DFT results

orthorhombic U2PaO6 (Immm) by r2SCAN+U -> Pa–O nearest-neighbor distance 2.31 Å, U–O nearest-neighbor distance 2.38 Å
monoclinic Ga2Pt2Ba (P2_1/c) by r²SCAN -> elastic stiffness constant C11 133 GPa, elastic stiffness constant C12 71.6 GPa, elastic stiffness constant C13 66.3 GPa, elastic stiffness constant C22 85.3 GPa, elastic stiffness constant C23 65.7 GPa, elastic stiffness constant C33 109 GPa
monoclinic Zn3AsI2Cl (Pm) by HSE06 -> theoretical Eg (direct) 2.10 eV, theoretical energy gap including spin-orbit interaction 2.06 eV, theoretical lowest direct energy gap with spin–orbit effects 2.06 eV
monoclinic Li2Sn(OH)6·2H2O (P2_1/c) by r²SCAN -> bulk/shear modulus ratio 1.89, longitudinal acoustic velocity 4.84 km s⁻¹, transverse sound velocity 2.69 km s⁻¹, Debye-averaged speed of sound 3.00 km s⁻¹, characteristic Debye temperature Θ 443 K, κL,min 1.4 W/(m·K)
orthorhombic La4SiSbN (Cmcm) by r2SCAN+rVV10 -> average QTAIM atomic volume of La 24.9 Å^3, average QTAIM atomic volume of Si 40.6 Å^3, average QTAIM atomic volume of Sb 44.3 Å^3, average QTAIM atomic volume of N 14.7 Å^3
orthorhombic CoY2B6 (Pbam) by r²SCAN -> Y 4d projected DOS at the Fermi level (states/eV per Y atom) 0.25, Co 3d projected DOS at the Fermi level (states/eV per Co atom) 0.50, B 2p projected DOS at the Fermi level (states/eV per B atom) 0.12
Bi3Mn2O7 (P21) by r2SCAN+U -> hole effective mass along the b axis 2.1 m0, a-axis hole effective mass 3.1 m0, hole effective mass perpendicular to the ab plane 48 m0
tetragonal Sn4GaPd3Sr2 (P-4m2) by r²SCAN -> principal component of the electric field gradient at the strontium site 2.61 ×10²¹ V/m², electric field gradient asymmetry η at the strontium nucleus 0.69, Sr quadrupolar coupling constant CQ (absolute value) 19.3 MHz, highest Sr NQR frequency 3.08 MHz, principal component of the electric field gradient at the gallium site -4.50 ×10²¹ V/m², electric field gradient asymmetry η at the gallium nucleus 0.00
C21H15BrO (P-1) by r2SCAN+rVV10 -> average QTAIM atomic volume of C 10.9 Å^3, average QTAIM atomic volume of H 6.6 Å^3, average QTAIM atomic volume of O 12.6 Å^3, average QTAIM atomic volume of Br 35.4 Å^3
rhombohedral BiGaAg2 (R-3m) by r²SCAN -> wavelength of the reflectance dip 420 nm, minimum reflectance of the dip 55 %
Mg2AgN (Cmcm) by r²SCAN -> g(EF) 0.20 per eV per atom
orthorhombic In3Pd5Ba2 (Ibam) by r²SCAN -> formation enthalpy -0.6 eV per atom
monoclinic Co2Ca3O6 (C2/c) by r2SCAN+U -> hole mass mh at 5 degrees from [101] 2.7 m0, hole mass mh at 13 degrees from [10−1] 4.2 m0, hole effective mass along the b axis 30 m0
V2O4F (Cc) by r2SCAN+U -> paramagnetic Curie–Weiss temperature -6.3 K
hexagonal Zn3Au (P6_3/mmc) by r²SCAN -> interband part of Im ε(ω) at a photon energy of 3 eV 18, interband part of Im ε(ω) at a photon energy of 5 eV 3.2
ZnTe (Pmmn) by r2SCAN+rVV10 -> energy above the hull (EAH) 108 meV per atom, cohesive energy 2.52 eV per atom, ρ 5.35 g/cm3, E_form (SOC) -0.417 eV per atom; vs observed: ZnTe (F-43m): cohesive energy 2.25 eV per atom (298 K), density 5.72 g/cm³, formation enthalpy -30 kcal/mol, or -0.65 eV/atom (298 K)
tetragonal PtMnTi2 (P4/mmm) by r²SCAN -> DOS(EF) (with SOC) 0.56 per eV per atom, cohesion energy calculated with SO coupling 5.02 eV per atom
AgAu (Pmma) by r²SCAN -> interband ε2 averaged over 800–2500 nm 21
monoclinic Ir3Te4S2 (C2/m) by r²SCAN -> Drude plasma frequency 1.58 eV, rms electron group velocity at EF 3.61 ×10⁵ m/s, ρ·λ 73.3 ×10⁻¹⁶ Ω m², min. plasma freq. 0.86 eV, largest principal value of ωp 2.26 eV, ρλ product along the best axis 36.8 ×10⁻¹⁶ Ω m²
tetragonal Pt4Ni3Cr (I4/mmm) by r²SCAN -> log-log slope of magnetic moment versus volume 1.80, K 215 GPa
orthorhombic MnTiSi (Pnma) by r²SCAN -> Drude plasma frequency 0.90 eV, rms electron group velocity at EF 1.51 ×10⁵ m/s, ρ·λ 101 ×10⁻¹⁶ Ω m², min. plasma freq. 0.85 eV, largest principal value of ωp 0.94 eV, ρλ product along the best axis 91.6 ×10⁻¹⁶ Ω m²
tetragonal GaFe4Ti5 (P4/mmm) by r²SCAN -> Ti 3d projected DOS at the Fermi level (states/eV per Ti atom) 0.43, Fe 3d projected DOS at the Fermi level (states/eV per Fe atom) 0.59, Ga 4s projected DOS at the Fermi level (states/eV per Ga atom) 0.017, Ga 4p projected DOS at the Fermi level (states/eV per Ga atom) 0.15
orthorhombic TaSrO2N (Pmn2_1) by r²SCAN -> bulk elastic modulus 158 GPa
FeCoSn2 (P2/m) by r²SCAN -> elastic stiffness constant C11 212 GPa, elastic stiffness constant C12 48.7 GPa, elastic stiffness constant C13 73.2 GPa, elastic stiffness constant C22 212 GPa, elastic stiffness constant C23 53.3 GPa, elastic stiffness constant C33 187 GPa